DFT results

At the DFT-LDA level, Au2MgY (space group Fm-3m) (remark: without LO-TO splitting) shows a highest Γ-point phonon frequency of 219 1/cm.

According to MACE-MPA-0 (machine-learned potential), LiNbO3-type zinc metatitanate (+3% biaxial strain parallel to (0001)) has a mean atomic volume of 11.0 Å³/atom.

According to r²SCAN, Cu2SeSnTe3Zn (space group Cm) (+3% biaxial strain parallel to (001)) has a lowest ω_opt(Γ) (< 0 if imaginary) of 54.43 1/cm.

According to r²SCAN, CHf3Si (space group Cmcm) has a lattice parameter along the a axis of 3.428 Å, a b of 11.04 Å, a c lattice constant of 8.673 Å, a theoretical density of 11.65 g cm⁻³ and an average nearest-neighbor distance of 2.363 Å.